DFT results

N at the Σ19 (116)[1-10] symmetric tilt grain boundary in bcc W, 1.62 solute atoms per nm² | RPBE (remark: the same calculation in r2SCAN missed its lab check) | ΔE_seg of the lowest-energy segregation site vs. the most stable bulk W site (negative = favourable): -2.57 eV
alpha-aluminium oxide, nearest-neighbor Si_Al–Zn_Al pair, charge -1, spin 1/2, about C1 symmetry, nucleus: Si with 3 O at 1.68 to 1.74 Å, part of the defect and with the most spin | DD-PBE0 on HSE06 geometries (remark: this charge is never the stable one) | spin density integrated over the atom's Voronoi cell: 0.517 electrons
α-cristobalite SiO2(101) slab bearing 4.9 single silanols (≡Si-OH) per square nanometer of surface, band of the bend of OH bonded to Si (mixed with the Si-O stretch of OH bonded to Si; motion of the slab's own bonds; one mode per cell) at the reacting site before the step O-MoCl4* + H2S → O-MoCl3(SH)* + HCl (earlier: MoCl5 binds at O-H and loses Cl as HCl), 1.6 nm² cell | rev-vdW-DF2 (remark: not checked against measurements) | infrared band strength per cell for out-of-plane polarisation: 5.3 km/mol
molybdenum disilicide in No. 139, point defect Mo_i | r2SCAN (remark: not checked against measurements; its lowest form is Mo on Si's site plus Si interstitial; may not be converged with the cell's size) | defect formation energy (effective), E_f^eff, for the on-stoichiometry crystal at 300 °C: 8.89 eV | E_bind (Mo on Si's site and Si interstitial, positive = bound): 1.48 eV
the reaction Ta(CH3OH)(CH3O)2N* → Ta(CH3O)2N* + CH3OH* on N-terminated ε-TaN(10-11) | harmonic transition-state theory on RPBE//rev-vdW-DF2 (remark: the barrier may be too low, as DFT didn't follow the whole path) | log₁₀ of the forward rate constant k_f (s⁻¹) at 200 °C: 12.1 | log₁₀ of the forward rate constant k_f (s⁻¹) at 300 °C: 12.3 | log₁₀ of the forward rate constant k_f (s⁻¹) at 400 °C: 12.4 | common logarithm of the rate constant of the back reaction in s⁻¹ per site, at 300 °C and unit coverages: 5.6
wurtzite-type ZnO(0001) with a hydroxyl coverage of 5.6 bridging OH per nm², reaction O-H* + O-ZnMe* → (O)2Zn* + CH4 (later ligand exchange; following O-H* + ZnMe2 → O-ZnMe* + CH4; the grafted Zn is bonded to one O and one OH of the surface), 1.08 nm² cell | r²SCAN+rVV10 (remark: the polar slab has an unscreened field) | highest occupied level of the slab relative to the vacuum level before the reaction: -5.14 eV | vacuum-referenced LUMO level of the slab prior to the reaction: -3.60 eV | change in outward dipole moment per cell from the initial surface to the transition state: 0.18 e Å
wurtzite gallium(III) nitride in No. 186, nearest-neighbor Mg_Ga–Zn_Ga pair, charge -1, spin 1/2, about C1 symmetry, nucleus: Ga with 4 N at 1.92 to 1.95 Å, 1.92 Å from the atom with the most spin, mean of 2 alike | r²SCAN on HSE06 geometries (remark: the isotropic part lacks core polarization; in a test radical the isotropic part was over 25% off the all-electron value) | ⁶⁹Ga isotropic hyperfine coupling: -81.7 MHz | Ga-69 dipolar hyperfine constant A_dip (A∥ = A_iso + 2A_dip): -1.97 MHz
amorphous In-Ga-Zn-O (In:Ga:Zn = 2:3:1), O atom (bonded to 3 Ga at 1.92 to 1.95 Å), defect-free, quenched sample 6 | LAK on r²SCAN geometries (remark: such values missed their lab check; a learned potential made the glass) | C_Q (e²qQ/h) of ¹⁷O: 4.93 MHz
chlorine diffusion along the CSL heterointerface of Cu(111) and β-phase Si3N4(0001), matched at 9:1 surface cells, rotated by 0°, Si3N4 strained by -0.3% and -0.3% | r2SCAN (remark: this method missed its lab check; an idealized interface; may depend on the cell's width) | Cl interstitial/interstitialcy migration energy, [-101] direction: 1.35 eV | Cl interstitial/interstitialcy migration energy, [1-21] direction: 1.35 eV
low-density non-crystalline InGaZnO4 (mass density 4.75 g/cm³), O atom (of a hydroxyl; neighbours Ga at 2.05 Å (which has 5 O), Zn at 2.15 Å (4 O), In at 2.33 Å (5 O); H at 0.972 Å; 0.97 Å from the defect) at interstitial H (charge +1; as a hydroxyl; nearest metals Ga at 2.4 Å, Zn at 2.6 Å, In at 2.7 Å, Ga at 3.2 Å and Zn at 3.3 Å) | HSE06 ΔSCF on r²SCAN geometries (remark: a learned potential made the glass; includes a lasting rearrangement of the glass; without the cell's charged background, about 0.2 eV higher per unit of positive charge) | O 1s binding energy relative to the average for oxygen in the defect-free film: 1.52 eV
Langmuir–Hinshelwood step HCOOH* + F* → HCOO* + HF* on the (211) surface of Ir precovered with 12.8 F per nm², 1.09 nm² cell | optB88-vdW//rev-vdW-DF2 (remark: the same calculation in rev-vdW-DF2 missed its lab check on clean surfaces' barriers; the layer rearranges into a higher form than its reference, and a lower one may exist; it binds differently on the clean surface; the clean surface's value is doubtful) | E_TS(covered) − E_TS(clean), both relative to the gas phase: 1.78 eV
COH(ads) → OH(ads) + C(ads) on HfSi(210) with Si termination, indexed with axes b < c < a | optB88-vdW//rev-vdW-DF2 (remark: not checked against measurements; the surface itself rearranges) | Δ_rE for separately adsorbed species: -1.16 eV
ZB gallium(III) arsenide, point defect Au_Ga, neutral, 2 unpaired electrons, 1e20 defects/cm³ | PBEsol (partly with r²SCAN force constants) + T-matrix and Boltzmann transport (remark: the same calculation in r2SCAN missed its lab check; leaves out scattering by the defect's spin or reorientation; rough, as its electronic state depends on the k-points) | mean phonon relaxation rate due to defect scattering at 0.5 THz: 0.43 ns⁻¹ | mean phonon relaxation rate due to defect scattering at 1 THz: 24 ns⁻¹ | mean phonon relaxation rate due to defect scattering at 1.5 THz: 140 ns⁻¹ | mean phonon relaxation rate due to defect scattering at 2 THz: 64 ns⁻¹ | mean phonon relaxation rate due to defect scattering at 3 THz: 54 ns⁻¹ | mean phonon relaxation rate due to defect scattering at 4 THz: 60 ns⁻¹
amorphous Ga-Zn mixed oxide with a molar Ga-to-Zn ratio of 1:1, Zn atom (bonded to 4 O; 3.85 Å from the defect) at an O vacancy holding two H (charge +2; as one H on metal and a hydroxyl; the missing O was bonded to 2 Ga and 1 Zn; nearest metals Ga at 1.8 Å, Zn at 2.2 Å, Ga at 2.9 Å, Zn at 3.1 Å and Ga at 3.2 Å) | r2SCAN (remark: such values missed their lab check; a learned potential made the glass) | ⁶⁷Zn quadrupolar coupling constant C_Q: -27.3 MHz | asymmetry η_Q of the quadrupole coupling tensor: 0.64
layered hexagonal phase of GaN containing lithium at 4.17% and hafnium at 8.33% of the cation sites, constrained to stay flat, stress-free, one quasi-random Ga42Hf4Li2N48 cell | HSE06 on r²SCAN+rVV10 geometries (remark: this method missed its lab check) | calculated bandgap energy (counting any defect levels): 2.46 eV
amorphous In-Zn oxide (In:Zn = 1:2), O atom (bonded to 2 In and 2 Zn at 2.01 to 2.19 Å), defect-free, quenched sample 7 | r²SCAN with semicore states (remark: such values missed their lab check; a learned potential made the glass; the sign means little, as η is near 1) | C_Q (e²qQ/h) of ¹⁷O: -3.22 MHz